monoclinic CaPdGeO5 (C2/c) by r2SCAN meta-GGA → quadrupole coupling size (Ge) 13.3 MHz, highest NQR line (Ge) 2.22 MHz
monoclinic LiSrSmS3 (C2/m) by r2SCAN meta-GGA → electron mass (along b) 0.30 m_e, electron mass (along c) 0.40 m_e, electron mass (normal to the bc plane) 1.0 m_e